{"compound": "Ti3IrN", "space_group": "#74", "method": "PBEsol", "magnetic moment [μB per atom]": 0.00}
{"compound": "PrIr3B2", "space_group": "#191", "method": "r²SCAN", "density [g/cm³]": 14.83, "energy above competing phases [meV/atom]": 39, "states at Fermi level [per eV per atom]": 0.39}
{"compound": "Zn3(AsO4)2", "space_group": "P21/c", "system": "(001) surface", "method": "r²SCAN", "surface energy [J/m²]": 0.63}
{"compound": "HfTa3C4", "space_group": "#221", "method": "r²SCAN", "formation energy [eV per atom]": -0.80}